{"formula": "SrSiO3", "sg": "Pm-3m, no. 221", "xc": "HSE06", "computed band gap [eV]": 4.73}
{"formula": "GdMnC2", "sg": "Amm2, no. 38", "xc": "r2SCAN", "formation energy [eV per atom]": -0.33}
{"formula": "Sr2NiTaO6", "sg": "C2/m, no. 12", "xc": "r2SCAN", "largest site-resolved magnetic moment [μB]": 1.67, "saturation magnetization [T]": 0.00, "energetic preference for ferromagnetism over the lowest-lying alternative ordering [meV per magnetic atom]": -1}
{"formula": "TiVCr2C4", "sg": "P-3m1, no. 164", "xc": "r2SCAN", "largest site-resolved magnetic moment [μB]": 0.76, "saturation magnetization [T]": 0.00, "absolute spin polarisation at the Fermi level [%]": 0.0, "energetic preference for ferromagnetism over the lowest-lying alternative ordering [meV per magnetic atom]": -10}
{"formula": "NaBaCaNbO5", "sg": "P4/nmm, no. 129", "xc": "r2SCAN", "average volume per atom [Å³/atom]": 14.4}
{"formula": "CuCr2VO6", "sg": "R3, no. 146", "xc": "r2SCAN", "average volume per atom [Å³/atom]": 9.7}
{"formula": "Li3Mg2Hf2B2", "sg": "P-6m2, no. 187", "xc": "r2SCAN", "net magnetization [Bohr magnetons per atom]": 0.00}
{"formula": "VP2", "sg": "C2/m", "xc": "r2SCAN", "average volume per atom [Å³/atom]": 13.6}
{"formula": "defect chalcopyrite ZnGa2S4", "xc": "HSE06", "computed band gap [eV]": 3.55}
{"formula": "PtZrS2", "sg": "P3m1, no. 156", "xc": "r2SCAN", "formation energy [eV per atom]": -1.10}
{"formula": "Cs2CuF4", "sg": "Cmce, no. 64", "xc": "r²SCAN+rVV10", "ρ [g cm⁻³]": 5.11, "signed distance to the hull of all other phases (positive above) [meV per atom]": -42, "atomisation energy per atom [eV per atom]": 3.92}
{"formula": "SrCa2TeO6", "sg": "P21, no. 4", "xc": "r2SCAN", "ρ [g cm⁻³]": 4.82, "atomisation energy per atom [eV per atom]": 5.14}